Simulation summary

r²SCAN+rVV10 run on Cl-covered monoclinic HfO₂(-111), 9.2 Cl atoms/nm², ligand transfer Cl* + Al(CH3)3 → CH3* + AlCl(CH3)2, which hands CH3 to a top Hf atom (originally bonded to 4 O and 3 Cl), in-plane supercell area: 1.31 nm2 (remark: includes the strain of a crowded layer) finished: interatomic C-Hf distance in the activated complex (bond made by the reaction) = 2.37 Å, interatomic Al-Cl distance in the activated complex (bond made by the reaction) = 2.27 Å, interatomic Al-C distance in the activated complex (bond cleaved by the reaction) = 2.23 Å, Cl-Hf distance at the transition state, a bond that the reaction breaks, shorter of two = 3.13 Å, Cl-Hf distance at the transition state, a bond that the reaction breaks, longer of two = 3.68 Å, lower bound on the imaginary frequency of the transition state = 49 cm⁻¹